First-principles data

According to r2SCAN, orthorhombic Ta3Mn (space group Immm) has a minimum tantalum–manganese bond distance d_min of 2.66 Å.

At the r2SCAN+rVV10 level, triclinic C8H10BLiO10 (space group P-1) shows a minimum hydrogen–carbon bond distance d_min of 1.09 Å, a minimum carbon–oxygen bond distance d_min of 1.20 Å, a minimum boron–oxygen bond distance d_min of 1.46 Å and a minimum lithium–oxygen bond distance d_min of 1.99 Å.